First-principles data

Q: What does DFT (r2SCAN) give for Pd2Sn3Pb [Pn-3m]?
A: The density ρ is 9.125 g/cm³, the ⟨dNN⟩ is 2.841 Å, the lattice parameter a is 6.561 Å and the average Pd-site bond length (8 nearest neighbors) is 2.841 Å.

Task: estimate the DFT (r2SCAN) result for BaNa6As [R-3m].
Answer: density ρ 2.083 g/cm³, ⟨dNN⟩ 3.195 Å, lattice parameter a 5.242 Å, cell parameter along the c axis 35.20 Å and average As-site bond length (8 nearest neighbors) 3.094 Å

Task: estimate the DFT (r2SCAN) result for BaIn6Pb2 [P4/mmm].
Answer: density ρ 7.523 g/cm³, ⟨dNN⟩ 3.268 Å and average Pb-site bond length (5 nearest neighbors) 3.169 Å

Task: estimate the DFT (PBEsol) result for CeGd2In3 [P4/mmm].
Answer: density ρ 8.609 g/cm³, ⟨dNN⟩ 3.280 Å, lattice parameter a 3.366 Å, cell parameter along the c axis 13.61 Å and average Gd-site bond length (12 nearest neighbors) 3.305 Å

Task: estimate the DFT (r2SCAN) result for Ti4CoCu3 [Pmm2].
Answer: density ρ 6.480 g/cm³, ⟨dNN⟩ 2.519 Å, lattice parameter a 2.840 Å, b-axis lattice constant 4.121 Å, cell parameter along the c axis 9.659 Å and average Ti-site bond length (7 nearest neighbors) 2.610 Å

Q: What does DFT (r2SCAN) give for SrAg2SnS3Se [P21]?
A: The density ρ is 4.989 g/cm³, the ⟨dNN⟩ is 2.529 Å, the lattice parameter a is 6.959 Å, the b-axis lattice constant is 7.221 Å, the cell parameter along the c axis is 7.911 Å and the lattice angle β of the conventional cell is 90.13 deg.

Task: estimate the DFT (r2SCAN) result for Ta2HfGe3C6 [P3m1].
Answer: density ρ 8.569 g/cm³, ⟨dNN⟩ 2.033 Å, lattice parameter a 3.323 Å, cell parameter along the c axis 16.82 Å and average Hf-site bond length (4 nearest neighbors) 2.132 Å

Task: estimate the DFT (PBEsol) result for Li2GeSe3 [Cm].
Answer: density ρ 3.853 g/cm³, ⟨dNN⟩ 2.345 Å, lattice parameter a 6.966 Å, b-axis lattice constant 12.29 Å, cell parameter along the c axis 6.699 Å and lattice angle β of the conventional cell 103.7 deg

Task: estimate the hybrid DFT (HSE06) result for Sc2Ti2O7 [Fd-3m].
Answer: density ρ 4.217 g/cm³, ⟨dNN⟩ 1.979 Å, lattice parameter a 9.788 Å and average Sc-site bond length (8 nearest neighbors) 2.297 Å

Task: estimate the DFT (r2SCAN) result for Hf2ReRh [P4/mmm].
Answer: density ρ 15.61 g/cm³, ⟨dNN⟩ 2.807 Å, lattice parameter a 3.262 Å, cell parameter along the c axis 6.461 Å and average Re-site bond length (8 nearest neighbors) 2.798 Å

Task: estimate the DFT (r2SCAN) result for Nb5MnAu4 [P4/mmm].
Answer: density ρ 12.90 g/cm³, ⟨dNN⟩ 2.804 Å, lattice parameter a 2.893 Å, cell parameter along the c axis 20.11 Å and average Au-site bond length (12 nearest neighbors) 2.925 Å

Task: estimate the DFT (r2SCAN) result for WAu4 [I4/m].
Answer: density ρ 18.99 g/cm³, ⟨dNN⟩ 2.829 Å, lattice parameter a 6.383 Å, cell parameter along the c axis 4.171 Å and average Au-site bond length (12 nearest neighbors) 2.891 Å

Task: estimate the DFT (r2SCAN) result for Ag2InAsS4 [Aem2].
Answer: density ρ 4.631 g/cm³, ⟨dNN⟩ 2.401 Å, lattice parameter a 7.915 Å, b-axis lattice constant 7.777 Å and cell parameter along the c axis 12.44 Å

Task: estimate the rVV10 result for ZrSeTe [Immm] (4.5 GPa).
Answer: density ρ 6.222 g/cm³, ⟨dNN⟩ 2.726 Å and average Zr-site bond length (4 nearest neighbors) 2.777 Å

As measured, PuAl3 (Pm-3m) has a density of 6.862 g/cm³ (cubic, form stable above 1483 K, X-ray density) and a = 4.262 Å (Cu3Au type).
Q: What does DFT (PBEsol) give for AuCu3-type PuAl3 (remark: not the ground state)?
A: The density ρ is 7.156 g/cm³, the ⟨dNN⟩ is 2.987 Å, the lattice parameter a is 4.225 Å and the average Al-site bond length (12 nearest neighbors) is 2.987 Å.

Q: What does DFT (PBEsol) give for BiHfZr2N4 [P2/m]?
A: The density ρ is 10.08 g/cm³, the ⟨dNN⟩ is 2.283 Å, the lattice parameter a is 5.684 Å, the b-axis lattice constant is 3.259 Å, the cell parameter along the c axis is 5.891 Å and the lattice angle β of the conventional cell is 109.1 deg.

Q: What does DFT (PBEsol) give for Li3AsS3Te [R3m]?
A: The density ρ is 2.320 g/cm³, the ⟨dNN⟩ is 2.325 Å, the lattice parameter a is 9.056 Å, the cell parameter along the c axis is 9.662 Å and the average Li-site bond length (4 nearest neighbors) is 2.569 Å.

Task: estimate the DFT (PBEsol) result for Sc2MnCuSi4 [Amm2].
Answer: density ρ 4.429 g/cm³, ⟨dNN⟩ 2.408 Å, lattice parameter a 3.743 Å, b-axis lattice constant 3.679 Å, cell parameter along the c axis 17.46 Å and mean first-shell distance at the Sc site 3.013 Å

When K2SnBr6 (Fm-3m) is measured, a = 10.5 Å (J1_1 (K2PtCl6 type), diffraction). When K2SnBr6 (phase not stated) is measured, the density is 3.783 g/cm³.
Q: What does DFT (r2SCAN) give for cubic K2SnBr6?
A: The density ρ is 3.730 g/cm³, the ⟨dNN⟩ is 2.871 Å, the lattice parameter a is 10.64 Å and the mean first-shell distance at the Br site is 2.616 Å.

Task: estimate the DFT (r2SCAN) result for PtNi7Si8 [Cm].
Answer: density ρ 6.992 g/cm³, ⟨dNN⟩ 2.282 Å, lattice parameter a 11.31 Å, b-axis lattice constant 6.689 Å, cell parameter along the c axis 5.213 Å and lattice angle β of the conventional cell 90.11 deg

Q: What does DFT (r2SCAN) give for Ba2NiAg3Si2 [P3m1]?
A: The density ρ is 6.203 g/cm³, the ⟨dNN⟩ is 2.727 Å, the lattice parameter a is 4.400 Å, the cell parameter along the c axis is 11.38 Å and the average Ag-site bond length (6 nearest neighbors) is 2.672 Å.

Q: What does DFT (r2SCAN) give for Hf3TiC3N [Amm2]?
A: The density ρ is 11.24 g/cm³, the ⟨dNN⟩ is 2.245 Å, the lattice parameter a is 3.206 Å, the b-axis lattice constant is 6.403 Å, the cell parameter along the c axis is 9.113 Å and the average Ti-site bond length (6 nearest neighbors) is 2.242 Å.

Task: estimate the DFT (r2SCAN) result for K2CAs2 [I4/mmm].
Answer: density ρ 2.115 g/cm³, ⟨dNN⟩ 2.406 Å, lattice parameter a 6.678 Å, cell parameter along the c axis 8.455 Å and mean first-shell distance at the As site 1.772 Å

Task: estimate the DFT (r2SCAN) result for Ta5CrMn6 [Immm].
Answer: density ρ 13.05 g/cm³, ⟨dNN⟩ 2.570 Å, lattice parameter a 4.258 Å, b-axis lattice constant 6.025 Å, cell parameter along the c axis 12.77 Å and average Ta-site bond length (8 nearest neighbors) 2.613 Å

Q: What does DFT (r2SCAN) give for Mg4Sn3GeP8 [P1]?
A: The density ρ is 3.315 g/cm³, the ⟨dNN⟩ is 2.457 Å, the lattice parameter a is 6.682 Å, the b-axis lattice constant is 7.020 Å, the cell parameter along the c axis is 8.264 Å and the average P-site bond length (4 nearest neighbors) is 2.508 Å.

Task: estimate the DFT (PBEsol) result for Zn3HgSe4 [Pmm2].
Answer: density ρ 6.194 g/cm³, ⟨dNN⟩ 2.467 Å, lattice parameter a 4.060 Å, b-axis lattice constant 8.153 Å, cell parameter along the c axis 5.770 Å and average Zn-site bond length (4 nearest neighbors) 2.451 Å

When ZnTe (F-43m) is measured, the density is 5.636 g/cm³ (300 K).
Q: What does DFT (PBEsol) give for rock-salt ZnTe?
A: The density ρ is 7.075 g/cm³, the ⟨dNN⟩ is 2.829 Å, the lattice parameter a is 5.658 Å and the average Zn-site bond length (6 nearest neighbors) is 2.829 Å.

Task: estimate the DFT (r2SCAN) result for Cr6SnP [Pm-3].
Answer: density ρ 7.766 g/cm³ and lattice parameter a 4.622 Å

Task: estimate the r²SCAN+D3(BJ) result for Hf2ZrSe4Te2 [C2/m].
Answer: density ρ 6.852 g/cm³, ⟨dNN⟩ 2.711 Å, lattice parameter a 14.68 Å, b-axis lattice constant 3.840 Å, cell parameter along the c axis 9.147 Å and lattice angle β of the conventional cell 106.6 deg

Task: estimate the DFT (PBEsol) result for Cr2NiAg [P4/mmm].
Answer: density ρ 8.816 g/cm³, ⟨dNN⟩ 2.539 Å, lattice parameter a 3.590 Å, cell parameter along the c axis 3.954 Å and average Ag-site bond length (12 nearest neighbors) 2.626 Å

Measurements on Mo2GaC (P63/mmc) find a density of 8.79 g/cm³ (theoretical density from lattice parameters).
Task: estimate the DFT (r2SCAN) result for Mo2GaC [R-3m].
Answer: density ρ 8.430 g/cm³, ⟨dNN⟩ 2.280 Å, lattice parameter a 3.051 Å, cell parameter along the c axis 20.06 Å and average Mo-site bond length (3 nearest neighbors) 2.102 Å

Task: estimate the hybrid DFT (HSE06) result for Cs2CaSnO4 [P1].
Answer: density ρ 5.774 g/cm³, ⟨dNN⟩ 2.336 Å, lattice parameter a 6.888 Å, b-axis lattice constant 7.873 Å and cell parameter along the c axis 9.189 Å